compound	system	functional	remark	C_Q(¹⁷O) [MHz]
amorphous InGaZnO4 of low density (5.24 g/cm³)	O atom (bonded to 2 In, 1 Ga and 1 Zn; to 1 In, 1 Ga and 1 Zn without the defect; 3.79 Å from the defect) at an O vacancy (charge +2; the missing O was bonded to 1 In, 1 Ga and 1 Zn; nearest metals Zn at 2.2 Å, Ga at 3.0 Å, Zn at 3.4 Å, In at 3.4 Å and Zn at 3.4 Å)	LAK on r²SCAN geometries	such values missed their lab check; a learned potential made the glass; the structure isn't a minimum in HSE06; includes a lasting rearrangement of the glass	2.82